Simulation summary

According to optB88-vdW, the (001) lanthanum orthoantimonate surface in I41/a (5.8 Å thick film) has a calculated VBM–CBM gap of 3.02 eV.